Simulation summary

formula & space group & case & functional & remark & result \\
\hline
Np$_2$Ni$_2$In & P4/mbm & - & PBEsol+SOC & not the ground state & density of states within about 0.2 eV of the Fermi energy 2.523 states/eV per atom; largest atomic spin magnetic moment 2.979 μ_B; magnitude of the largest atomic orbital magnetic moment 2.920 μ_B \\
V$_5$Ni(010) slab & Cmmm & 6.0 Å thick film & v2-sregTM & - & density of states within about 0.2 eV of the Fermi energy 1.974 states/eV per atom \\